First-principles data

[r2SCAN+rVV10] Zn₂AgCsCl₆ (C2/c): average volume of cesium atoms by Bader partitioning = 36.8 Å³, average volume of silver atoms by Bader partitioning = 20.5 Å³, average volume of zinc atoms by Bader partitioning = 12.5 Å³, average volume of chlorine atoms by Bader partitioning = 31.2 Å³
[r2SCAN+rVV10] VMnKTe₃ (P2₁/m): average volume of potassium atoms by Bader partitioning = 22.1 Å³, average volume of manganese atoms by Bader partitioning = 14.9 Å³, average volume of vanadium atoms by Bader partitioning = 12.7 Å³, average volume of tellurium atoms by Bader partitioning = 42.2 Å³
[DFT-r2SCAN] HfGaSbO₆ (P4₂nm): average volume of gallium atoms by Bader partitioning = 7.1 Å³, average volume of hafnium atoms by Bader partitioning = 9.8 Å³, average volume of antimony atoms by Bader partitioning = 8.9 Å³, average volume of oxygen atoms by Bader partitioning = 12.8 Å³
[DFT-r2SCAN] SnSc₂K₂O₆ (C2/m): average volume of potassium atoms by Bader partitioning = 18.9 Å³, average volume of scandium atoms by Bader partitioning = 8.5 Å³, average volume of tin atoms by Bader partitioning = 10.3 Å³, average volume of oxygen atoms by Bader partitioning = 15.8 Å³
[DFT-r2SCAN] LiAgSb2Se4 (P2/m): average volume of lithium atoms by Bader partitioning = 4.2 Å³, average volume of silver atoms by Bader partitioning = 19.6 Å³, average volume of antimony atoms by Bader partitioning = 22.0 Å³, average volume of selenium atoms by Bader partitioning = 30.3 Å³
[DFT-r2SCAN] TiTa2B2 (P4/mbm): average volume of titanium atoms by Bader partitioning = 9.7 Å³, average volume of tantalum atoms by Bader partitioning = 14.3 Å³, average volume of boron atoms by Bader partitioning = 11.2 Å³
[DFT-r2SCAN] Ba2Mg4In3Sn (P-4m2): average volume of barium atoms by Bader partitioning = 30.9 Å³, average volume of magnesium atoms by Bader partitioning = 10.4 Å³, average volume of indium atoms by Bader partitioning = 49.8 Å³, average volume of tin atoms by Bader partitioning = 45.1 Å³
[DFT-r2SCAN] Ga₃RhTi (Pm3̄m): average volume of titanium atoms by Bader partitioning = 11.1 Å³, average volume of rhodium atoms by Bader partitioning = 18.5 Å³, average volume of gallium atoms by Bader partitioning = 15.5 Å³
[DFT-r2SCAN] Li2VPN4 (I-4): average volume of lithium atoms by Bader partitioning = 3.3 Å³, average volume of vanadium atoms by Bader partitioning = 7.8 Å³, average volume of phosphorus atoms by Bader partitioning = 3.6 Å³, average volume of nitrogen atoms by Bader partitioning = 16.3 Å³
[DFT-r2SCAN] IrRh₂ScB (P4/mmm): average volume of scandium atoms by Bader partitioning = 10.0 Å³, average volume of rhodium atoms by Bader partitioning = 16.9 Å³, average volume of iridium atoms by Bader partitioning = 19.4 Å³, average volume of boron atoms by Bader partitioning = 5.7 Å³
[DFT-r2SCAN] Ga₂Rh₂La₃ (Pbcm): average volume of lanthanum atoms by Bader partitioning = 23.8 Å³, average volume of rhodium atoms by Bader partitioning = 23.7 Å³, average volume of gallium atoms by Bader partitioning = 22.9 Å³
[DFT-r2SCAN] BiPd₅Se (P4/mmm): average volume of palladium atoms by Bader partitioning = 17.3 Å³, average volume of bismuth atoms by Bader partitioning = 19.4 Å³, average volume of selenium atoms by Bader partitioning = 16.3 Å³
[r2SCAN+U+rVV10] WHCl₆ (P1̄): average volume of tungsten atoms by Bader partitioning = 11.7 Å³, average volume of hydrogen atoms by Bader partitioning = 2.5 Å³, average volume of chlorine atoms by Bader partitioning = 28.0 Å³
[DFT-r2SCAN] Sc2Ni2Cu (C2/c): average volume of scandium atoms by Bader partitioning = 11.3 Å³, average volume of nickel atoms by Bader partitioning = 17.9 Å³, average volume of copper atoms by Bader partitioning = 17.6 Å³
[r2SCAN+rVV10] InAsS3 (Cmc21): average volume of indium atoms by Bader partitioning = 15.1 Å³, average volume of arsenic atoms by Bader partitioning = 15.9 Å³, average volume of sulfur atoms by Bader partitioning = 26.0 Å³
[r2SCAN+rVV10] C₁₂H₈F₂N₂O₂ (P1̄): average volume of carbon atoms by Bader partitioning = 9.3 Å³, average volume of hydrogen atoms by Bader partitioning = 5.2 Å³, average volume of oxygen atoms by Bader partitioning = 16.6 Å³, average volume of nitrogen atoms by Bader partitioning = 13.6 Å³, average volume of fluorine atoms by Bader partitioning = 15.4 Å³